TaFeRhPt (space group Pmmm)
functional: r2SCAN
interband ε2 (3 eV): 24
interband ε2 (5 eV): 9.5

CaNi4Cu (space group P-6m2)
functional: r2SCAN
absorption of a small sphere in water (400 to 700 nm): 19 μm²/μm³
absorption of a small sphere in water (700 to 1350 nm): 4.4 μm²/μm³

KH3Cl4 (space group R-3c)
functional: r2SCAN
quadrupole coupling size (H): 0.110 MHz
highest NQR line (H): 0.083 MHz

C12H6F2N2O2 (space group P-1)
functional: r2SCAN+rVV10
hole mass (at 2° from b): 1.6 m_e
hole mass (at 4° from a): 11 m_e